[vdW-DF2] Zr2HfTi3O2 in Imm2: formation energy from the elements = -1.5 eV atom⁻¹
[PET-MAD-S 1.6 (machine-learned potential)] MgIn2S4 in I-4: arithmetic mean of the Voigt and Reuss shear moduli = 16.24 GPa, VRH-averaged elastic modulus E = 41.85 GPa, c11 = 42.41 GPa, c12 = 27.13 GPa, c13 = 27.77 GPa, c33 = 47.52 GPa
[DFT-PBEsol] InPS2Se2 in P1: compression modulus = 20 GPa
[MACE-MPA-0 (machine-learned potential)] rhombohedral SrPd4O8 in R-3m, rhombohedral (remark: without LO-TO splitting): highest Γ-point phonon frequency = 493 cm-1